Computed values

According to HSE06, orthorhombic La2Ca2O5 [Cmce, No. 64] has a volume of 14.7 Å³/atom.

According to HSE06, orthorhombic InCu2S3 [Fdd2, No. 43] has a calculated band gap of 0.00 eV.

According to HSE06, monoclinic MgAlO5P [P2_1/c, No. 14] has a calculated band gap of 7.03 eV.

According to r2SCAN+D4, Sc2Ti2O7 [Fd-3m] has a volume of 10.6 Å³/atom.

At the r2SCAN level, monoclinic VInO2 [C2/m, No. 12] (remark: the magnetic order is undecided) shows a net magnetic moment of 0.45 μB/atom.

At the r2SCAN+rVV10 level, Ca2AgZn3 [Cm] shows a volume of 20.9 Å³/atom.

According to r2SCAN, tetragonal Cu3Dy4Sb8 [I-42m, No. 121] (remark: 4f levels left out) has a calculated band gap of 0.00 eV.

According to the study of doping limits (r2SCAN, against HSE06's band edges), tetragonal BeBaS2 [I-42d, No. 122] has a n-type doping limit below the conduction-band bottom of 1.23 eV.